Calculated properties

[DFT (PBEsol)] NaAgF2 (#194) (remark: without LO-TO splitting): highest zone-center phonon = 388 cm⁻¹
[HLE17] ZnTiN2 (#156): hole mass (harmonic mean over directions) = 0.452 m_e
[MACE-MPA-0 (machine-learned potential)] V2InN (#166): elastic constant C44 = 39.48 GPa, Poisson's ratio (Hill average) = 0.312, longitudinal speed of sound in a polycrystal = 5.115 km/s, transverse speed of sound in a polycrystal = 2.671 km/s, elastic Debye temperature = 379.1 K
[DFT (PBEsol)] SrMg4SO4 (#12) (remark: doubtful): hole mass (harmonic mean over directions) = 0.651 m_e